Simulation summary

InGaZnO₄ [P2/m], Au dopant on a Ga site, Ga and Zn ordered in rows, charge +1, spin 1/2, about Cs symmetry, nucleus: O with 2 Ga at 1.90 Å and 1 Zn at 2.02 Å, 2.64 Å from the atom with the most spin, mean of 2 alike / PBEsol on HSE06 geometries / isotropic ¹⁷O hyperfine constant A_iso: -1.92 MHz / ¹⁷O axial hyperfine parameter b with A∥ = a + 2b: -5.33 MHz / ¹⁷O C_Q: 4.48 MHz / spin density integrated over the atom's Voronoi cell: 0.031 electrons
a free-standing (100) film of 3 cation layers cut from polar orthorhombic (Pca21) HfO2, polar axis c, bare / one-shot HSE06 on r²SCAN+rVV10 orbitals and geometries (remark: not checked against measurements; it may have no barrier to the lower form; only metastable; the k-mesh can miss a band edge) / ionization energy averaged over both surfaces: 7.66 eV / EA (average of both surfaces): 2.90 eV / computed VBM–CBM gap (counting any surface states): 4.76 eV